Simulation summary

1. the aqueous cleavage of the Si-N bond of Si(OH)3-NHSi(OH)3 (a cluster model of silicon nitride) by HO2⁻ (keeping its O-O bond), 3 further explicit waters, etchant at 1 mol/L, associative path: LC-ωPBE-D3(BJ)/SMD//B3LYP-D4 (remark: this method missed its lab check) free energy of the product complex with respect to the isolated reactants at 25 °C -38.4 kJ mol⁻¹
2. NH3-mediated hydrolytic cleavage of the Si–Si bond of the silicon model cluster SiH(OH)2-SiH3 in water, associative pathway, 3 additional explicit waters, etchant concentration 1 mol/L: LC-ωPBE-D3(BJ)/SMD//B3LYP-D4 (remark: this method missed its lab check) free energy of the product complex with respect to the isolated reactants at 25 °C -96.4 kJ mol⁻¹
3. aqueous-phase F⁻ attack that cleaves the Si–N bond of the SiN_x model cluster Si(NH2)3-NH2, associative pathway, 2 additional explicit waters, etchant concentration 1 mol/L: ωB97M-V/SMD//B3LYP-D4 (remark: this method missed its lab check) free energy of the product complex with respect to the isolated reactants at 25 °C -3.9 kJ mol⁻¹
4. SiF2-Si + NH2O⁻ reaction in water (Si–Si cleavage, (100)-like edge of the H-capped Si10 cage), associative pathway, 3 additional explicit waters, etchant concentration 1 mol/L: ωB97M-V/SMD//B3LYP-D4 (remark: this method missed its lab check) free energy of the product complex with respect to the isolated reactants at 25 °C -149.7 kJ mol⁻¹
5. the aqueous cleavage of the Si-P bond of SiH2(OH)-PH2 (a cluster model of phosphorus-doped silicon) by water (helped by NH3), 3 further explicit waters, etchant at 1 mol/L, associative path: DLPNO-CCSD(T)/CBS//B3LYP-D4 plus ωB97M-V/SMD solvation (remark: this method missed its lab check) free energy of the product complex with respect to the isolated reactants at 25 °C -51.3 kJ mol⁻¹
6. aqueous In-N scission with the HF/H3O⁺ pair as the etchant (InCl2(H2O)-NHIn(OH)2(H2O) cluster for InN), route starting with metal binding of the new group, in 1 M pre-associated etchant with 3 extra explicit solvent waters: r²SCAN-D4/SMD//B3LYP-D4 (remark: this method missed its lab check; a structure keeps a stray imaginary mode; includes the metal's uptake of water; the metal may hold too few waters; forms with a further bridge, which can be much lower, were left out) free energy of the product complex with respect to the isolated reactants at 25 °C -142.0 kJ mol⁻¹
7. aqueous Si-O scission with H3PO4 as the etching species (Si(OH)2F-OSi(OH)3 cluster for SiO2), associative pathway, 6 additional explicit waters, etchant concentration 1 mol/L: PBE0-D3(BJ)/SMD//B3LYP-D4 (remark: this method missed its lab check) free energy of the product complex with respect to the isolated reactants at 25 °C 3.2 kJ mol⁻¹
8. acid-mediated (H3O⁺) hydrolytic scission of the Si–O bond in aqueous SiF3-OHf(OH)3 (a molecular model of hafnium silicate), associative pathway, 3 additional explicit waters, etchant concentration 1 mol/L: PBE0-D3(BJ)/SMD//B3LYP-D4 (remark: this method missed its lab check; includes the metal's uptake of water; the metal may hold too few waters; forms with a further bridge, which can be much lower, were left out) free energy of the product complex with respect to the isolated reactants at 25 °C -20.3 kJ mol⁻¹
9. aqueous-phase Si–O bond scission in the SiO2 cluster model Si(OSiH3)F2-OSiH3 by HF in the presence of acetic acid, explicit solvation by 3 extra waters, 1 molar etchant in preassociated form, associative channel: PBE0-D3(BJ)/SMD//B3LYP-D4 (remark: this method missed its lab check) free energy of the product complex with respect to the isolated reactants at 25 °C 31.1 kJ mol⁻¹
10. GeH2(GeH3)–OH + HF reaction in water (Ge–O cleavage, cluster model of Ge), associative pathway, 3 additional explicit waters, etchant concentration 1 mol/L: PBE0-D3(BJ)/SMD//B3LYP-D4 (remark: this method missed its lab check) free energy of the product complex with respect to the isolated reactants at 25 °C 17.0 kJ mol⁻¹
11. Si-Si bond-cleavage reaction of SiH2(NH2)-SiH3 with HF in aqueous medium (Si-rich silicon nitride cluster model), associative pathway, 3 additional explicit waters, etchant concentration 1 mol/L: r²SCAN-D4/SMD//B3LYP-D4 (remark: this method missed its lab check) free energy of the product complex with respect to the isolated reactants at 25 °C -137.2 kJ mol⁻¹
12. cleavage of the Si–Si bond in the Si cluster model Si(SiH3)2(OH)-SiH3 by aqueous OH⁻, associative pathway, 6 additional explicit waters, etchant concentration 1 mol/L: ωB97M-V/SMD//B3LYP-D4 (remark: this method missed its lab check) free energy of the product complex with respect to the isolated reactants at 25 °C -96.7 kJ mol⁻¹
13. aqueous cleavage of the Si-N bond of SiCl(OH)2-NHSiH3 (a cluster model of nitride with leftover Cl) by OH⁻ with N(CH3)4⁺, explicit solvation by 3 extra waters, 1 molar etchant in preassociated form, associative channel: r²SCAN-D4/SMD//B3LYP-D4 (remark: this method missed its lab check) free energy of the product complex with respect to the isolated reactants at 25 °C -64.4 kJ mol⁻¹
14. Si-N bond-breaking reaction in wet etching of silicon nitride by aqueous HF plus H3O⁺ (cluster model SiF3-NHSiF3), explicit solvation by 3 extra waters, 1 molar etchant in preassociated form, associative channel: r²SCAN-D4/SMD//B3LYP-D4 (remark: this method missed its lab check; a structure keeps a stray imaginary mode) free energy of the product complex with respect to the isolated reactants at 25 °C -35.4 kJ mol⁻¹
15. Si(GeH3)(OH)F-GeH3 + HO2⁻ reaction in aqueous solution (Si–Ge bond oxidation, SiGe cluster model), stepwise oxidation mechanism, 3 additional explicit waters, etchant concentration 1 mol/L: r²SCAN-D4/SMD//B3LYP-D4 (remark: this method missed its lab check) free energy of the product complex with respect to the isolated reactants at 25 °C -480.2 kJ mol⁻¹
16. the aqueous oxidation of the Si-P bond of Si(OH)3-PH2 (a cluster model of phosphorus-doped silicon) by HO2⁻, 3 further explicit waters, etchant at 1 mol/L, multistep oxidation: LC-ωPBE-D3(BJ)/SMD//B3LYP-D4 (remark: this method missed its lab check) free energy of the product complex with respect to the isolated reactants at 25 °C -417.6 kJ mol⁻¹
17. the aqueous cleavage of the Ga-O bond of [Ga(OH)3-OSi(OH)3]⁻ (a cluster model of a silicate of Ga) by F⁻, 3 further explicit waters, etchant at 1 mol/L, a path on which the metal first binds the new group: r²SCAN-D4/SMD//B3LYP-D4 (remark: this method missed its lab check; continuum solvation is poor at so high a charge; includes the metal's uptake of water; the metal may hold too few waters; forms with a further bridge, which can be much lower, were left out) free energy of the product complex with respect to the isolated reactants at 25 °C 25.0 kJ mol⁻¹
18. breaking of the Al-N bond in a cluster model of AlN, Al(OH)2(H2O)-NHAl(OH)2(H2O), on reaction with HF2⁻ in the aqueous phase, with 3 extra explicit water molecules and 1 M etchant, route where the new group first attaches to the metal: r²SCAN-D4/SMD//B3LYP-D4 (remark: this method missed its lab check; includes the metal's uptake of water; the metal may hold too few waters; forms with a further bridge, which can be much lower, were left out) free energy of the product complex with respect to the isolated reactants at 25 °C -120.9 kJ mol⁻¹
19. aqueous Zr-O scission with HF as the etching species (Zr(OH)3-OZr(OH)3 cluster for ZrO2), no additional explicit waters, 1 M etchant, path with the incoming group binding the metal first: r²SCAN-D4/SMD//B3LYP-D4 (remark: this method missed its lab check; includes the metal's uptake of water; the metal may hold too few waters; forms with a further bridge, which can be much lower, were left out) free energy of the product complex with respect to the isolated reactants at 25 °C -27.6 kJ mol⁻¹
20. cleavage of the Ge–Ge bond in the Ge cluster model Ge(GeH3)(OH)F-GeH3 by aqueous OH⁻, associative pathway, 3 additional explicit waters, etchant concentration 1 mol/L: ωB97M-V/SMD//B3LYP-D4 (remark: this method missed its lab check) free energy of the product complex with respect to the isolated reactants at 25 °C -26.8 kJ mol⁻¹
21. reaction in which HF2⁻, accompanied by NH4⁺, splits the Si–N bond of the silicon nitride model fragment Si(OH)3-NHSi(OH)3 in an aqueous medium, explicit solvation by 3 extra waters, 1 molar etchant in preassociated form, associative channel: PBE0-D3(BJ)/SMD//B3LYP-D4 (remark: this method missed its lab check) free energy of the product complex with respect to the isolated reactants at 25 °C -44.2 kJ mol⁻¹